DFT results

At the rMS-RPBEl level, Ta6W5Al in C2/m shows a mean density of states in a window of roughly ±0.4 eV centred on E_F of 0.661 states/eV per atom.

According to PBEsol, orthorhombic ScAgSnS4 in Imma has a cell volume per atom of 22 A^3/atom.

At the mBEEF level, the (110) surface plane of tetragonal MgLaSi2 in I4_1/amd (film thickness 7.6 Å) (remark: doubtful: it includes the strain energy of another functional's geometry) shows a surface energy per unit area of 1.0 J/m².

According to r2SCAN, MoRu3Si2 in P4/mmm has a lattice constant a of 2.872 angstrom, a lattice constant c of 9.498 angstrom, a theoretical density of 9.654 g/cc, a mean NN distance of 2.520 angstrom and a minimum atomic pair distance r_min of 2.461 angstrom.

At the PBEsol level, triclinic K2N2O5 in P1 shows a theoretical largest eigenvalue gap in the neighborhood of the Fermi level of 2.449 eV and a theoretical HOMO-LUMO energy gap ΔE_HL of 2.449 eV.

According to HISS, monoclinic CoAgCu in C2/m has a mean density of states in a window of roughly ±0.4 eV centred on E_F of 0.229 states/eV per atom, a spin polarisation of the electronic states near the Fermi level of -13.83 % and a largest local spin magnetic moment μ_spin of 1.926 μB.

At the HSE06 level, tetragonal Pd5Zn4Al in P4/mmm (remark: doubtful: it includes the strain energy of another functional's geometry) shows a heat of formation of -0.8 eV/atom.

At the r2SCAN+rVV10 level, Hf3Cu in P4/mmm shows a mean density of states in a window of roughly ±0.4 eV centred on E_F of 0.863 states/eV per atom.

At the HSE06 level, sulfur incorporated on the oxygen sublattice (SO) in hexagonal Y3InO in P6_3/mmc (1 out of 6) shows a mean density of states in a window of roughly ±0.4 eV centred on E_F of 0.737 states/eV per atom.

At the r2SCAN level, silicon incorporated on the nitrogen sublattice (SiN) (site 1 of 7) in monoclinic Al8N7P in Cm (1 out of 14) shows a theoretical largest eigenvalue gap in the neighborhood of the Fermi level of 0.367 eV and a theoretical HOMO-LUMO energy gap ΔE_HL of 0.367 eV.

At the r2SCAN-L level, a neutral calcium monovacancy (VCa) in hexagonal Ca2RhAl3 in P6_3/mmc (36-atom supercell) shows a mean density of states in a window of roughly ±0.4 eV centred on E_F of 0.521 states/eV per atom.

According to PBEsol, the (101) surface plane of tetragonal Y2SiSe in I4_1/amd (film thickness 10.3 Å) has a surface energy per unit area of 1.0 J/m².

According to PET-OMat-S (machine-learned potential), a neutral zirconium monovacancy (VZr) (site 2 of 5) in rhombohedral HfZr5NbN7 in R3m (42-site supercell, all Δμ = 0 relative to the elemental phases) has a formation energy of 2.6 eV.

At the PBEsol level, the (110) surface plane of cubic MnRhTe in F-43m (film thickness 10.7 Å) shows a mean density of states in a window of roughly ±0.2 eV centred on E_F of 0.448 states/eV per atom, a spin polarisation of the electronic states near the Fermi level of 91.25 % and a largest local spin magnetic moment μ_spin of 3.908 μB.

According to r2SCAN, the (110) surface of Sc5SnBi4 in I4/m (6.6 Å film) has a theoretical band gap of 0.0 eV.

At the PBEsol+DMFT level, rhombohedral Sc3Ti3Zn7 in R3m shows a largest long-lived d-shell local moment in the paramagnetic state of 1.232 μB, a maximum instantaneous local moment of a d shell of 2.040 μB and a mass enhancement m*/m of 1.474.

At the OFR2 level, the (110) surface plane of orthorhombic zinc metatitanate (ZnTiO3) in Cmc2_1 (film thickness 11.8 Å) shows an EA of 4.0 eV.

At the HSE06 level, a neutral rhodium monovacancy (VRh) in cubic MgLaRh4 in F-43m (24-atom supercell) shows a mean density of states in a window of roughly ±0.4 eV centred on E_F of 0.626 states/eV per atom.

According to LDA, Hg substituting for Na in Na2SnF6 in P-31m (1 in 6) (remark: doubtful) has a net spin magnetization integrated over the cell of 0.409 μB and a largest local spin magnetic moment μ_spin of 0.176 μB.

According to PBEsol, trigonal HfTi2C2N in P3m1 has a mean density of states in a window of roughly ±0.2 eV centred on E_F of 0.217 states/eV per atom, a shear modulus (VRH average) of 201.3 GPa, a Hill-averaged Young's modulus of 481.9 GPa, a single-crystal elastic constant C11 of 528.6 GPa, a single-crystal elastic constant C12 of 134.3 GPa and a single-crystal elastic constant C13 of 133.9 GPa.

At the PBEsol level, monoclinic LuInSc2Tl4Se8 in C2/m shows a cell volume per atom of 26 A^3/atom.

According to r2SCAN, a (110)-oriented film of PdAuIn2 (about 12 Å thick, with antimony in place of the outermost indium) has a WF of 4.3 eV.

According to HSE06, neutral sulfur on the mercury site (SHg) in cubic mercury indium sulfide (HgIn2S4) in Fd-3m (28-atom supercell) has an average nearest-neighbor outward relaxation at the defect site of -0.077 angstrom and a largest displacement of a host atom of 0.415 angstrom.

At the WC level, aluminum incorporated on the beryllium sublattice (AlBe) in hexagonal NaBeP in P-6m2 (25% Al doping) shows a theoretical largest eigenvalue gap in the neighborhood of the Fermi level of 0.571 eV and a theoretical HOMO-LUMO energy gap ΔE_HL of 0.000 eV.

At the PET-OMAD-S (machine-learned potential) level, Pt7Ag4 in C2/m shows a heat of formation of 0.0 eV/atom.

At the HSE06 level, the (11-20) surface plane of hexagonal CaZnSi in P6_3/mmc (film thickness 10.4 Å) (remark: doubtful: this k-mesh is coarse for a metal) shows an EA of 3.5 eV.

According to OFR2, tetragonal MgSc2Pd3 in P4/mmm has a mean density of states in a window of roughly ±0.4 eV centred on E_F of 0.541 states/eV per atom.

According to PBEsol, Fe substituting for Co in LaRh2CoB in P2/m (1 in 6) has a mean density of states in a window of roughly ±0.4 eV centred on E_F of 0.640 states/eV per atom, a spin polarisation of the electronic states near the Fermi level of -51.81 %, a net spin magnetization integrated over the cell of 5.564 μB and a largest local spin magnetic moment μ_spin of 1.953 μB.

At the HSE06 level, the (0001) surface plane of rhombohedral ruthenium (Ru) in R-3m (film thickness 4.3 Å) (remark: doubtful: it includes the strain energy of another functional's geometry) shows a surface energy per unit area of 2.8 J/m².

At the PBEsol level, phosphorus incorporated on the oxygen sublattice (PO) (5-fold site) in paraelectric barium aluminate (1 out of 24) shows an energy of substitution of 6.9 eV.

According to HSE06, rhombohedral ordered Cd0.6Zn0.4Se0.8Te0.2 in R3m has a theoretical largest eigenvalue gap in the neighborhood of the Fermi level of 0.730 eV and a theoretical HOMO-LUMO energy gap ΔE_HL of 0.730 eV.

At the r2SCAN+D3(BJ) level, an isolated sheet of trigonal IrSF in P3m1 (1 layer thick) (remark: doubtful) shows an EA of 3.8 eV.